First-principles data

DFT-r2SCAN predicts that Al2O3 (R-3c) (corundum-type structure, in uniaxial strain normal to (0001), lateral lattice held) has a distance between the Al-O neighbours that the load stretches most (at 0% tensile strain) of 1.967 Å, a distance between the Al-O neighbours that the load stretches most (at 1.2% tensile strain) of 1.976 Å, a distance between the Al-O neighbours that the load stretches most (at 3% tensile strain) of 1.988 Å, a distance between the Al-O neighbours that the load stretches most (at 6% tensile strain) of 2.011 Å, a distance between the Al-O neighbours that the load stretches most (at 9% tensile strain) of 2.038 Å and a distance between the Al-O neighbours that the load stretches most (at 12% tensile strain) of 2.069 Å.